{"formula": "Na3VOS3", "sg": "Cmc21", "case": "(010) surface, ending in Na3S3 over VO, from the bulk band edges", "xc": "hybrid DFT (HSE06)", "valence band maximum below the vacuum level [eV]": 5.96}
{"formula": "copper niobium oxide Cu2Nb8O21", "sg": "C2/m, no. 12", "case": "(1 1 0) face, top layer O, then O and CuNb, from the bulk band edges", "xc": "hybrid DFT (HSE06)", "valence band maximum below the vacuum level [eV]": 6.50}
{"formula": "mercury cadmium sulfide HgCd2S3", "sg": "Cmc2_1, no. 36", "case": "(1 1 0) face, top layer HgCdS2, then Cd2S2, from the bulk band edges", "xc": "hybrid DFT (HSE06)", "valence band maximum below the vacuum level [eV]": 6.38}
{"formula": "barium iron oxide Ba2FeO4", "sg": "P2_1/c, no. 14", "case": "(0 1 1) face, top layer O, then BaO2, from the bulk band edges", "xc": "hybrid DFT (HSE06)", "valence band maximum below the vacuum level [eV]": 5.12}